Calculated properties

compound  space group  functional  formation energy [eV/atom]
TaCo6Al5  Cmmm  GGA-PBEsol  -0.56